Simulation summary

Within DD-RSH-CAM, Ba on W's site in 2H-WSe2 (P63/mmc) is found to have a distance from the Ba atom to its nearest neighbour, Se (charge -2) of 2.87 Å and a displacement of the Ba atom from the lattice site (charge -2) of 0.06 Å.